DFT results

We ran SevenNet-0 (machine-learned potential) on the (110) surface of Ba2AgSb [Fm-3m] (5.8 Å film) and found that its surface energy γ is 0.2 J/m^2.
When the Ga2AlP2As(11-20) surface [#156] (t_film = 7.9 Å) is calculated with GGA-PBE, the surface energy γ is 0.7 J/m^2.